DFT results

formula, method, remark, result
the reaction Al(N(CH3)2)3* + TiI4* → Al(N(CH3)2)3I* + TiI3* on Al-terminated Al3Ti(110), harmonic transition-state theory on RPBE//rev-vdW-DF2, "close to its periodic image, so may depend on the cell's size; only an estimate, as no saddle converged", "common logarithm of the rate constant of the forward reaction in s⁻¹ per site, at 200 °C and unit coverages -0.6; common logarithm of the rate constant of the forward reaction in s⁻¹ per site, at 300 °C and unit coverages 1.8; common logarithm of the rate constant of the forward reaction in s⁻¹ per site, at 400 °C and unit coverages 3.4; 300 °C reverse rate constant per site at unit coverages, log10(k/s⁻¹) 6.6"
reaction C2H4* → 2 CH2* on Al-terminated θ-CuAl2(001), harmonic transition-state theory on RPBE//rev-vdW-DF2, the surface itself rearranges, "log10 of the forward rate constant in s⁻¹ at 200 °C -5.4; log10 of the forward rate constant in s⁻¹ at 300 °C -2.1; log10 of the forward rate constant in s⁻¹ at 400 °C 0.2; 300 °C reverse rate constant per site at unit coverages, log10(k/s⁻¹) -8.1; log10 of the reaction probability per gas-surface collision at 300 °C -13.1"
scission of surface-bound Co(CO)2(NO) into surface-bound Co(CO)(NO) and CO on Co(0001), harmonic transition-state theory on optB88-vdW//rev-vdW-DF2, the same calculation in rev-vdW-DF2 missed its lab check on barriers, log10 of the forward rate constant in s⁻¹ at 200 °C 8.2; log10 of the forward rate constant in s⁻¹ at 300 °C 8.7; log10 of the forward rate constant in s⁻¹ at 400 °C 9.1
reaction Si2* → 2 Si* on Al-terminated γ-TiAl(110), harmonic transition-state theory on r2SCAN+rVV10//rev-vdW-DF2, the same calculation in rev-vdW-DF2 missed its lab check on barriers; the saddle has no imaginary mode on a rigid slab; the slab's lower magnetic state isn't used, "log10 of the forward rate constant in s⁻¹ at 200 °C 7.0; log10 of the forward rate constant in s⁻¹ at 300 °C 8.1; log10 of the forward rate constant in s⁻¹ at 400 °C 8.8; 300 °C reverse rate constant per site at unit coverages, log10(k/s⁻¹) 12.0"